DFT results

Mn₂Fe₃Al₃(010) in Immm (film 7.9 angstroms in thickness) was studied in r²SCAN, where its magnetic moment equals 1.29 μB/atom. Within HSE12, HfMoO₄(100) in Cmmm (film 13.4 angstroms in thickness) is found to have a magnetic moment of 0.33 μB/atom.